First-principles data

Compound	Symmetry	Case	Theory	Remark	Result	experimental value
Ru2GeSi	P21, monoclinic	-1% biaxial strain parallel to (001)	GGA-PBEsol	-	lattice constant a 4.705 Å; lattice constant b 4.713 Å; lattice constant c 4.824 Å; density 9.404 g/cm³; mean distance to the nearest neighbour 2.404 Å; shortest distance from Ge to its first shell of neighbours 2.427 Å	-
trigonal Te	P3121, trigonal	+1% axial strain in the [1-100] direction	HSE06	-	theoretical smallest direct gap 0.399 eV	unstrained Te (P3121): band gap 0.33 eV (0 K)
MgMnOSe	Pm, monoclinic	+1% biaxial strain parallel to (010)	GGA-PBEsol	-	largest spin moment on one atom 4.068 μB	-
TiMoSe2S2	P-6m2, hexagonal	-	PBE+D3(BJ)	-	volume 19.0 Å³ per atom	-
CdZnSSe	P3m1, trigonal	-1% biaxial strain parallel to (0001)	GGA-PBEsol	-	lattice constant a 3.976 Å; lattice constant c 20.34 Å; density 5.168 g/cm³; mean distance to the nearest neighbour 2.443 Å; shortest distance from Zn to its first shell of neighbours 2.324 Å; longest distance from Zn to its first shell of neighbours 2.432 Å	-
Sr2TiNbO6	P4/mmm	-	GGA-PBE	-	density of states within about 0.2 eV of the Fermi level 0.203 states/eV per atom	-
GaAl7P8	Pm	+1% uniaxial strain along [010]	optB88-vdW	-	hole mass (harmonic mean over directions) 0.435 m_e	-
In4Ga3AlN8	Pm	-	LDA	-	hole mass (harmonic mean over directions) 0.225 m_e	-
zinc-blende GaBi	-	-	PBEsol+SOC	-	density of states within about 0.2 eV of the Fermi level 0.122 states/eV per atom	-
Al5PAs4	R3m, rhombohedral	-	GFN1-xTB (tight binding)	-	lowest optical phonon at the zone centre (negative if imaginary) 39.28 cm⁻¹	-
BeO	P42/mnm	-2% biaxial strain in the (001) plane	r²SCAN	-	energy relative to the unstrained cell 7.969 meV/atom; mean in-plane stress, positive in tension -9.011 GPa	-
Ba2HgGa2O6	R-3m, rhombohedral	-	HSE06@PBE	-	theoretical smallest direct gap 2.145 eV	-
LiRh	P-6m2, hexagonal	-3% biaxial strain parallel to (0001)	r²SCAN	-	density of states within about 0.2 eV of the Fermi level 0.634 states/eV per atom; mean Fermi velocity 5.138 10⁵ m/s; energy relative to the unstrained cell 35.83 meV/atom; mean in-plane stress, positive in tension -15.04 GPa	-
WO3	Cmcm, orthorhombic	-	PBE+D3(BJ)	without LO-TO splitting	highest zone-center phonon 1010 cm⁻¹	-
In2YAlN4	Pm, monoclinic	-	r²SCAN	-	volume 14.7 Å³ per atom	-
MgLu2S4	Fd-3m, cubic	starting from the Fd-3m phase	PBE+D3	doubtful: it includes the strain energy of another functional's geometry	energy relative to the I41/amd structure -0.120 meV/atom	-